Calculated properties

RPBE//r2SCAN+rVV10 predicts that the reaction O(surface) + 2 HF(g) → 2 F(surface) + H2O(g) on initially bare (110)-oriented rutile SnO2 after replacement of 7.0 × 10¹⁴ O atoms/cm² with 2 F per atom removed (1.29 nm² slab cell) (remark: not checked against measurements; a rebuilt layer, which a real surface needn't reach; sensitive to the slab's thickness) has an average reaction energy from zero to this coverage of -0.90 eV and an avg. reaction energy, initial coverage 4.7 nm⁻², final coverage as stated of -0.34 eV.
HSE06 ΔSCF on r2SCAN+rVV10 geometries gives a surface O atom (bonded to H and 2 La, and to Zr of the adsorbate; level with the adsorbate-free surface's top heavy atom) beside the adsorbed product of the step O-H* + O-Zr(NMe2)3* → (O)2Zr(NMe2)2* + HNMe2 (earlier: Zr(NMe2)4 binds at O-H and loses NMe2 as HNMe2) on La2O3(0001) (hexagonal, hydroxylated, 10.0 OH/nm²) (surface coverage 0.83 nm⁻²) (remark: its lab check passed, but had no case like this; one of several forms of this termination; the surface is metastable, as it has a lower form; the product may have lower forms; a little less sure, as it converged slowly) an O 1s BE (vs. E_vac of the adsorbate-free surface, one-point calibration to experiment) of 534.76 eV.
r2SCAN+rVV10 predicts that the band of the O-H stretch of OH bonded to Ga and In (one mode per cell) at the reacting site before the step O-H* + WF6 → O-WF5* + HF on amorphous InGaZnO4 with 6.9 OH per nm² (1.2 nm² cell) (remark: one small patch, and a learned potential made the glass) has an average bond length for the stretching mode of 0.965 Å and a longitudinal Cartesian force constant between the bonded atoms of 48.9 eV/Å².
optB88-vdW//rev-vdW-DF2 predicts that Pt(CH2CHCH2)(ad) + H(ad) → Pt(ad) + CH3CHCH2(ad) on Pt(111) (remark: this method puts whole depositions too far uphill) has an energy change of the surface reaction, each species adsorbed on its own of 0.41 eV.
rev-vdW-DF2 predicts that an adlayer of HfCp on Hf/N-terminated HfN(100) (slab cell with a surface area of 1.54 nm²) has a Φ(θ = 0.6 nm⁻²) of 3.29 eV, a layer-averaged Bader charge of the adsorbates at a surface density of 0.6 nm⁻² of 0.21 e, a Φ(θ = 2.6 nm⁻²) of 3.20 eV, a layer-averaged Bader charge of the adsorbates at a surface density of 2.6 nm⁻² of 0.14 e, a Φ(θ = 3.9 nm⁻²) of 2.99 eV and a layer-averaged Bader charge of the adsorbates at a surface density of 3.9 nm⁻² of 0.09 e.
r2SCAN molecular dynamics predicts that one impact of a neutral 25 eV Ar atom on bare TiN(100) (incident along the normal, aimed at a point 0.1 Å from the highest atom, which is N, on a line that passes 0.10 Å from N at the top and 0.10 Å from Ti 2.2 Å below the top, slab at 0 K, depths below the host's highest atom, negative above it) (remark: one trajectory, not a mean) has a projectile depth at 54.3 fs of -0.94 Å, a projectile depth at 70.4 fs of -1.53 Å, a projectile depth at 83.9 fs of -2.10 Å, a projectile depth at 97.6 fs of -2.69 Å, a projectile depth at 124 fs of -3.84 Å and a projectile depth at 138.6 fs of -4.48 Å.
RPBE on rescaled r2SCAN geometries gives the bound I–vacancy pair, with the vacancy on the O site, in iridium(IV) oxide [#136] (I coordination: 4 Ir + 6 O, incl. E_f of the O vacancy, μ_I from I2(g), μ_O from elemental O) (remark: not checked against measurements) a solution energy without ZPE correction of 6.95 eV and a ZPE-corrected solution energy (ZPE from r2SCAN) of 6.98 eV.
r2SCAN ΔSCF predicts that an O atom (of a hydroxyl; neighbours In at 2.28 Å (which has 6 O), In at 2.41 Å (6 O), In at 2.48 Å (6 O); H at 0.965 Å; 0.97 Å from the defect) at interstitial H (charge +1; as a hydroxyl; nearest metals In at 2.7 Å, Zn at 2.7 Å, Zn at 2.8 Å, In at 2.8 Å and In at 2.9 Å) in amorphous InGaZnO_x (In/Ga/Zn molar ratio 4/1/1) (remark: a learned potential made the glass; without the cell's charged background, about 0.2 eV higher per unit of positive charge) has an O 1s chemical shift in binding energy, referenced to the average of all O sites in the defect-free film of 1.62 eV.
r2SCAN+rVV10//rev-vdW-DF2 predicts that the reaction Rh(CH2CHCHCH2)Cp(g) + 47/6 O3(g) → Rh(s) + 9 CO2(g) + 11/2 H2O(g) (remark: this method missed its lab check, putting depositions too far uphill) has a ΔE_el for the reaction of -63.71 eV, a free energy change of the reaction at 200 °C, 1 bar of each gas of -67.02 eV, a free energy change of the reaction at 300 °C, 1 bar of each gas of -67.80 eV and a free energy change of the reaction at 400 °C, 1 bar of each gas of -68.56 eV.
r2SCAN+rVV10 predicts that a slab of Pca2_1 HfO2(111) in contact on both sides with the (111) surface of short-circuited gold electrodes (6 cation layers thick, fcc Au strained to match the film, abrupt interfaces, single domain, polarization referenced to cubic fluorite) (remark: the same calculation in HSE06 missed its lab check; the electrode is strained by up to 7.7%; an electrode reconstructed) has a Φ_n (P pointing away from the interface) of 2.59 eV, a φ_Bn at the interface where P points from the film into the electrode of 2.04 eV, an E_F − E_V at the interface that the polarisation points away from of 2.35 eV and a φ_Bp at the interface where P points from the film into the electrode of 2.91 eV.
PBEsol ΔSCF on r2SCAN+rVV10 geometries predicts that a C atom (bonded to 2 F and 2 C; C-F 1.33 Å, C-C 1.57 to 1.58 Å; one of 3 alike) of intact adsorbed octafluorocyclobutane on bare β-Si3N4(0001) (coverage 0.67 per nm²) (remark: not checked against measurements; the surface is metastable, as it has a lower form; at best metastable, as a reacted form is lower; less sure, as electrons probably drifted into a level that the hole pulls down) has a core-level C 1s binding-energy shift (relative to C bonded to 2 F and 2 C in gaseous C4F8) of -0.27 eV.
HSE06 + one-dimensional multiphonon theory predicts that a Ti_Hf-Li_i pair in monoclinic hafnium(IV) oxide (M_tot = 1 μ_B at q = +2, M_tot = 0 μ_B at q = +1) (remark: the same atoms are lower as another defect; the host also self-traps holes; such values missed their lab check badly, and real capture can be far faster) has a σ_p(T = 300 K) for direct multiphonon capture of a hole at a defect of charge +1 of 1.9e-21 cm², a σ_p(T = 150 K) for direct multiphonon capture of a hole at a defect of charge +1 of 9.5e-24 cm², a σ_p(T = 450 K) for direct multiphonon capture of a hole at a defect of charge +1 of 2.2e-20 cm², a direct multiphonon hole capture coefficient at room temperature for the defect in charge state +1 of 1.2e-14 cm³/s and a thermal activation energy of σ_p near 300 K, hole capture by the defect in charge state +1 of 0.17 eV.
PW6B95-D3(BJ)//ωB97X-D3(BJ) gives the protonolysis channel of the gas-phase PtCl2(CO)2 + CH3C(O)OH reaction leading to Pt(CH3C(O)O)Cl(CO)2 + HCl (remark: the same calculation in ωB97M-V missed its lab check on transition metals' reaction enthalpies; a species has a lower, rearranged form) a ΔH_rxn at 298 K of 64.3 kJ mol⁻¹.
PBEsol on HSE06 geometries predicts that Mn_Ge in germanium (experimental lattice constant, charge state -2, S = 5/2, approximately Td symmetry) has a spin population summed over all Ge atoms of 0.86 electrons and a spin population summed over all Mn atoms of 4.14 electrons.
r2SCAN+rVV10 predicts that the reaction Zn-O + H2 → Zn-H + H-O of one molecule with one Zn-O bond in amorphous Zn2SiO4 (at one 3.4 Å bond picked for a low transition state, with the attacked Zn bonded to 3 O, and the leaving O to 1 Si and 1 Zn at angles of 107° and 120° to the bond, at the transition state) (remark: a learned potential made the glass; other bonds change too; reducing the cations instead may be far more favourable; the attacked bond doesn't fully break) has a Bader charge on the attacked Zn atom of 1.26 e, a QTAIM charge of the leaving O atom of -1.46 e, a Bader charge on the attacking H atom of the molecule of -0.32 e and a Bader effective charge of the H atom that undergoes transfer of 0.34 e.
rev-vdW-DF2 gives the band of the O-H stretch of weakly hydrogen-bonded OH bonded to two Al (the lower in wavenumber of 2 such; one mode per cell) at the reacting site after the step O-SiMe3* + Al2Me6 → O-Al2Me5* + SiMe4 (earlier: SiMe3(NMe2) binds at O-H and loses NMe2 as HNMe2) on hydroxylated alpha-Al2O3 (0001) carrying 15.3 × 10¹⁴ bridging OH/cm² (1.4 nm² per periodic cell) (remark: not checked against measurements; the product may have lower forms) an IR band intensity per simulation cell (electric field along the surface normal) of 89 km/mol.
rev-vdW-DF2 gives outward diffusion of carbon at the ε-TaN(10-11) surface with N termination (1.2 C atoms/nm², from the most stable subsurface site within 2.15 Å of the surface to the most stable surface site) (remark: not checked against measurements; a host atom moved far off its site; metastable, as a structure with a displaced host atom lies lower) an overall barrier height excluding zero-point energy of 1.15 eV.
transition-state theory with Eckart tunneling on ωB97M-V//ωB97X-D3(BJ) predicts that Pt(CH3)2(CO)2 + HBr → PtH(CH3)2Br(CO)2 (gas phase, oxidative addition) (remark: this method missed its lab check on rates; may be far slower at low pressure) has a log10 of the per-collision reaction probability at 100 °C in the high-pressure limit of -19.1, a log10 of the per-collision reaction probability at 200 °C in the high-pressure limit of -15.9, a log10 of the per-collision reaction probability at 300 °C in the high-pressure limit of -13.8 and a log10 of the per-collision reaction probability at 400 °C in the high-pressure limit of -12.3.
PBEsol ΔSCF on r2SCAN+rVV10 geometries gives a Cl atom (bonded to Si and Co of the surface) of reacted WOCl4 (split into Cl2OW (on Co and Si), Cl (on Si) and Cl (on Co and Si)) on uncovered (111) face of CoSi2 with a terminal silicon–cobalt–silicon trilayer (surface coverage 0.91 nm⁻²) (remark: its lab check passed, but had no case like this; other products may be lower) an E_B(Cl 2p3/2) (E_F = 0, calibrated to one experimental line) of 198.78 eV.
HISS gives As_O in bixbyite diindium trioxide [#206] (M_tot = 1 μ_B at q = +4, M_tot = 0 μ_B at q = +3) (remark: it has rearranged away from the named sites; one charge is never the lowest (negative U); this method missed its lab check) a (3+/4+) level relative to the valence band maximum of 1.90 eV and a (3+/4+) level's depth below the conduction band minimum of 1.65 eV.
r2SCAN meta-GGA predicts that an extra Sb atom in amorphous Ti35Al15N50 (relaxed from the largest voids, mean over sites) (remark: not checked against measurements; a learned potential made the glass) has a solution energy relative to bulk Sb of 1.71 eV.
HSE06 hybrid DFT gives C_O in fluorite ceric oxide (chemical potentials referenced to the elemental phases) (remark: an unsure finite-size correction; not checked against measurements) a defect formation enthalpy with the Fermi energy at midgap of 0.70 eV, an equilibrium charge state for a mid-gap Fermi level of 6 e and a formation energy in the +6 charge state with the Fermi level at the valence band maximum of -10.18 eV.
HSE06-D3(BJ)//r2SCAN+rVV10 gives the reaction Al* + 3 F* + C2H6(g) → Al vacancy + AlF2(C2H5)(g) + HF(g) at a top Al atom (originally bonded to 6 F) on α-AlF3(01-12), six-coordinated site (1.92 nm² slab cell) (remark: r2SCAN+rVV10 missed its lab check on which materials etch) an overall energy of reaction per atom etched of 7.03 eV.
LAK on r2SCAN geometries predicts that a Zn atom (bonded to 5 O and 1 H; to 5 O without the defect; 2.07 Å from the defect) at an O vacancy holding two H (charge +2; as one H on metal and a hydroxyl; the missing O was bonded to 2 Ga and 2 Zn; nearest metals Zn at 1.5 Å, Ga at 1.9 Å, Zn at 2.2 Å, Ga at 2.3 Å and Ga at 3.3 Å) in amorphous InGaZnO_x (In/Ga/Zn molar ratio 1/3/2) (remark: such values missed their lab check; a learned potential made the glass) has a ⁶⁷Zn NQCC (C_Q) of 19.2 MHz.
harmonic transition-state theory on rev-vdW-DF2 gives the reaction Ni(cyclo[CCHCHCHCH])(NO)* → Ni(NO)* + cyclo[CCHCHCHCH]* on Ni-terminated δ-Ni2Si(100) (axes b < a < c) (remark: this method missed its lab check on barriers; an adsorbate's ring lies on the surface, and has nearly left its metal) a log10 of the forward rate coefficient in s⁻¹ at 200 °C of 6.7, a log10 of the forward rate coefficient in s⁻¹ at 300 °C of 7.8 and a log10 of the forward rate coefficient in s⁻¹ at 400 °C of 8.6.
r2SCAN+rVV10//rev-vdW-DF2 predicts that the reaction MoF6* → MoF5* + F* on Mo(321) precovered with 5.4 CH3 per nm² (1.11 nm² cell) (remark: the same calculation in rev-vdW-DF2 missed its lab check on clean surfaces' barriers; further bonds break past the saddle) has an apparent activation energy relative to the gas-phase reactant of -4.20 eV.
B3LYP-D4/C-PCM gives the first transition state in the aqueous cleavage of the Si-O bond of SiF-O at a corner of the cube Si8O12, whose other corners bear H (a cluster model of SiO2) by water (helped by H3PO4) (3 further explicit waters, etchant at 1 mol/L, associative path; at this point: Si-O forms and H transfer) a Si(central)–O(leaving) bond length of 1.660 Å, an unsigned wavenumber of the imaginary mode of 525 cm^-1, an internuclear distance of the nascent Si–O bond of 1.849 Å and an angle between the forming bond and the leaving-group bond of 86 degrees.
HSE06 hybrid DFT gives a Si vacancy near the interface of HfO2/SiO2 on Si (001) (on the Si side, 3.0 Å from interface 1 (SiO2 on the top (001) face of Si), site with 4 Si nearest neighbors) (remark: one site in one model; a nearby site is lower; a lower state of another sort isn't counted; not converged with the cell's size; this method missed its lab check) an E − E_v of Si for the vertical +1 → 0 transition of 0.34 eV, a reorganization energy in the final charge state, q = +1 → 0 of 0.23 eV and a mass-weighted distortion ΔQ (+1/0) of 8.4 amu^½ Å.
RPBE on r2SCAN geometries predicts that La_Al in niobium trialuminide [#139] (most favorable crystallographically distinct site) (remark: not checked against measurements) has a heat of solution of lanthanum (references: bulk La and bulk Al) of 3.04 eV.
ωB97X-D3(BJ) predicts that the reactant complex of the gas-phase abstraction Mo((CH3)3CN)2Cl2 + SiCl3 → Mo((CH3)3CN)2Cl + SiCl4 (spin-1/2 state) has an integrated spin density on the atoms of reactant 1 of 0.43.
RPBE//rev-vdW-DF2 predicts that conversion of the ring species cyclo[C(CH2CH3)(O)CHCCHCH]* to cyclo[C(CH2CH3)(O)CHCCCH]* with release of H* onto Ir(100) has an E_TS − E_IS, with the adsorbed reactant as initial state of 0.51 eV.
rev-vdW-DF2 predicts that single H atom on RhAl(110) (Al/Rh termination) with 5.9 preadsorbed AlCl per nm² (slab cell with a surface area of 1.01 nm²) (remark: this method missed its lab check on clean surfaces) has a formation energy with H2(g) as the reference state of -0.01 eV and a ΔΔE_ads vs. clean surface (positive = weaker binding) of 0.49 eV.